α-quartz SiO2(0001) with 9.7 OH per nm², all in geminal Si(OH)2 pairs, etch step (*O)2SiF(OH) + HF(g) + H2O(g) → (*O)SiF2(OH) + *OH + H2O(g) (HF breaking the Si-O back bond, with H2O as the proton's relay), 1.44 nm² cell by r²SCAN+rVV10 (remark: not checked against measurements; a better way to the gas may need less) => product desorption energy 0.64 eV